DFT results

CPTi2 (P6_3/mmc) by PBEsol, Reuss's bound at 300 K → Reuss bulk modulus at 300 K by PBEsol 190 GPa
niobium diphosphide (C2/m) by PBEsol, Reuss's bound at 300 K → Reuss bulk modulus at 300 K by PBEsol 161 GPa